* methylated a-SiO2 slab modeling SiOCH, bearing 2.8 Si-CH3 groups and 1.4 OH groups per nm², reaction MeSH → SMe* + H* (by S-H scission, opening one of the surface's Si-O bonds; MeSH = methanethiol), 1.45 nm² slab cell, gas phase at 10 Pa: transition-state theory on ωB97M-V//r²SCAN+rVV10 (remark: r2SCAN+rVV10 missed its lab check on sticking probabilities; one patch of a glass that a learned potential made; the slab may have a lower form) Arrhenius activation energy referenced to the adsorbed state at 250 °C 1.54 eV, log k (base 10, k in s⁻¹) for the surface reaction from the adsorbed state at 250 °C -3.4, log10 of the reverse rate constant in s⁻¹ at 250 °C 1.4, log10 of the forward rate per site in s⁻¹ at 250 °C, ignoring the reverse reaction -10.3